{"compound": "RbAc₂PaS₆", "space_group": "R3", "method": "r2SCAN + SOC", "hole-band spin splitting [meV]": 10, "spin-splitting parameter α of the valence band [eV Å]": 0.14, "conduction-electron spin splitting [meV]": 28}
{"compound": "Cs₃Ca₂CdCl₉", "space_group": "P3̄m1", "method": "r2SCAN + SOC", "hole-band spin splitting [meV]": 0.00, "spin-splitting parameter α of the valence band [eV Å]": 0.00, "conduction-electron spin splitting [meV]": 0.00, "coefficient α of the linear-in-k spin splitting in the conduction band [eV Å]": 0.00}
{"compound": "ordered BaW₀.₅Mo₀.₅O₄", "space_group": "I4̄", "method": "r2SCAN + SOC", "hole-band spin splitting [meV]": 0.00, "conduction-electron spin splitting [meV]": 0.00}
{"compound": "NaSbBr₂F₄", "space_group": "P4₂/m", "method": "r2SCAN + SOC", "hole-band spin splitting [meV]": 0.00, "spin-splitting parameter α of the valence band [eV Å]": 0.00, "conduction-electron spin splitting [meV]": 0.00, "coefficient α of the linear-in-k spin splitting in the conduction band [eV Å]": 0.00}